{"compound": "orthorhombic barium cerate(112) surface", "space_group": "Pnma", "method": "DFT (r2SCAN)", "surface energy σ [J/m2]": 0.89}
{"compound": "B2TaW(21-1) surface", "space_group": "C2/m", "method": "DFT (r2SCAN)", "remark": "on (21−1), next to Ta", "E_a(N2(g) dissociative adsorption, r2SCAN) [eV]": 0.49}
{"compound": "B40ClH2Li8Ti16", "space_group": "R-3m", "method": "DFT (r2SCAN)", "shear modulus μ [GPa]": 112, "E [GPa]": 271}
{"compound": "S3SeW2", "space_group": "R3m", "method": "r2SCAN+rVV10", "cell volume per atom [Å^3/atom]": 18.8}